Computed values

formula, space group, method, remark, "energy of mixing ΔE_mix (reference states: In₃N₂ and Hf₃N₂, both in space group R3̄m) [meV per atom]"
Hf2InN2, P2/m, optB86b-vdW, doubtful: it includes the strain energy of another functional's geometry, -167.5